First-principles data

Task: estimate the rVV10 result for triclinic C4H6N4O3Se2 in P-1 ((100) in-plane biaxial strain of -2.4%, no out-of-plane cell relaxation).
Answer: energy difference ΔE with respect to the unstrained lattice 1.946 meV/atom and average of the two in-plane principal stresses (tension taken as positive) -1.256 GPa